Calculated properties

VW [#227] | SCAN | atomic volume 14.4 Å³/atom
LT-zirconium molybdate, -2% uniaxial strain along [001] | DD-RSH-CAM | calculated smallest direct gap 6.587 eV
Cs₂SrCaI₂Br₄ [#139] | GGA-PBEsol | atomic volume 41.4 Å³/atom
HfZr3V4Sn4 [Amm2] | SevenNet-0 (machine-learned potential) (remark: doubtful: it relaxed to a cell whose proportions differ from the given one's by over 8%) | atomic volume 20.4 Å³/atom